1. orthorhombic BiInS3 [Pnma]: r2SCAN+rVV10 root-mean-square displacement of Bi along one axis at 298 K 0.116 Å, root-mean-square displacement of In along one axis at 298 K 0.108 Å, root-mean-square displacement of S along one axis at 298 K 0.103 Å
2. SnB5O7F3 [Cmc21]: r2SCAN powder d_eff 1.45 pm/V, max. d_SHG (all polarizations parallel) 2.47 pm/V, Miller's ratio 0.271 pm/V
3. triclinic C12H2AgBr2N4 [P-1]: r2SCAN+SOC (remark: The undoped crystal's own electrons and holes change the coefficient by 10 μV/K or more up to 10¹⁸ per cm³ at 300 K, up to 10²⁰ at 600 K and up to 10²⁰ at 900 K, and the second set's often at heavier doping and lower temperature too. Those values hang on the gap, and on giving electrons and holes the same relaxation time. r2SCAN usually makes a gap too narrow. HSE06 gives these bands a gap of 0.55 eV) S (undoped, 300 K) 16 μV/K, S (undoped, 600 K) 58 μV/K, S (undoped, 900 K) 63 μV/K
4. tetragonal InO8V2Y [I-4m2]: r2SCAN (remark: without LO-TO splitting) highest-frequency Γ mode without LO–TO splitting 936 1/cm
5. monoclinic C7H16NPSi [P21/m]: r2SCAN+rVV10 highest phonon frequency ω_max 3110 1/cm
6. monoclinic Ag3InO8P2 [C2/m]: r2SCAN (remark: has imaginary modes; without LO-TO splitting) highest-frequency Γ mode without LO–TO splitting 1087 1/cm
7. Ag6MgF12 [R-3]: r2SCAN minimum Mg–F interatomic distance 1.99 Å, minimum Ag–F interatomic distance 2.16 Å
8. tetragonal GeSe5Sn4 [I4]: HSE06+SOC carrier concentration n = p in the undoped material at room temperature 1.9e+16 per cm³, carrier concentration n = p in the undoped material at 600 K 1.5e+18 per cm³, carrier concentration n = p in the undoped material at 900 K 9e+18 per cm³
9. rhombohedral Ba4CaTe5 [R-3m], at 600 K: r2SCAN+rVV10 lattice contribution to the thermal conductivity parallel to a 1.8 W/m-K, phonon thermal conductivity along b 1.8 W/m-K, c-axis phonon thermal conductivity k_ph 1.9 W/m-K
10. CsCdPO4 [P21]: r2SCAN (remark: signs depend on the cell's orientation) second-harmonic generation coefficient d22 -1.10 pm/V, second-harmonic generation coefficient d16 0.68 pm/V, second-harmonic generation coefficient d14 -0.62 pm/V, second-harmonic generation coefficient d23 0.10 pm/V
11. hexagonal Co7W [P-6m2], at 300 K: r2SCAN (remark: metallic, and in good metals electrons carry most of the heat; the lattice part leaves out scattering by electrons, so may be too high) electronic thermal conductivity at room temperature from the Wiedemann–Franz law (PBEsol) 27 W/m-K, lattice contribution to the thermal conductivity parallel to a 8.5 W/m-K, phonon thermal conductivity along b 8.5 W/m-K, c-axis phonon thermal conductivity k_ph 8.5 W/m-K
12. chalcopyrite MgSnAs2 [I-42d]: r2SCAN+SOC (remark: The undoped crystal's own electrons and holes change the coefficient by 10 μV/K or more up to 10¹⁸ per cm³ at 900 K, and the second set's often at heavier doping and lower temperature too. Those values hang on the gap, and on giving electrons and holes the same relaxation time. r2SCAN usually makes a gap too narrow. HSE06 gives these bands a gap of 1.25 eV) intrinsic electrical conductivity in the a direction divided by the relaxation time at 600 K 0.00025 ×10¹⁸ per Ω m s, intrinsic electrical conductivity in the a direction divided by the relaxation time at 900 K 0.011 ×10¹⁸ per Ω m s, ratio of c-axis electrical conductivity to relaxation time at 600 K without doping 0.00026 ×10¹⁸ per Ω m s, ratio of c-axis electrical conductivity to relaxation time at 900 K without doping 0.012 ×10¹⁸ per Ω m s